- LuYAl2O6 in P4/mmm: GGA-PBE atomic volume 10.2 Å3/atom
- ZrMo2N3 in Immm: GGA-PBEsol atomic volume 10.5 Å3/atom
- Na2YAuF6 in Fm-3m: GGA-PBE atomic volume 19.5 Å3/atom
- tetragonal lead tin titanium oxide (Pb2SnTiO6) in P4mm, P4mm before relaxation: LDA+U atomic volume 12.9 Å3/atom
- spinel Mg2VO4: MACE-MPA-0 (machine-learned potential) atomic volume 10.8 Å3/atom
- tetragonal copper zinc bismuth sulfide (CuZnBiS4) in I-4, under 0.5 GPa pressure: CHGNet 0.3.0 (machine-learned potential) atomic volume 23.1 Å3/atom
- tetragonal indium sodium oxide (InNaO) in P4/mmm: GGA-PBEsol atomic volume 16.6 Å3/atom
- chalcopyrite MgSiN2 in I-42d, -1.2% biaxial strain in the (001) plane: r²SCAN+D4 atomic volume 10.4 Å3/atom
- orthorhombic tungsten molybdenum oxide (W2MoO9) in Cmmm, under biaxial strain of +1% in the (010) plane: PET-OMAD-S (machine-learned potential) atomic volume 15.3 Å3/atom
- orthorhombic Sn3SiGe2 in Imm2, under biaxial strain of +1% in the (001) plane: DFT-LDA atomic volume 27.0 Å3/atom
- Ta3Nb2N5 in Amm2, -0.5% biaxial strain in the (001) plane: PET-OMAD-S (machine-learned potential) atomic volume 10.6 Å3/atom
- trigonal GeSi5C6 in P31m: PET-OMat-S (machine-learned potential) atomic volume 10.8 Å3/atom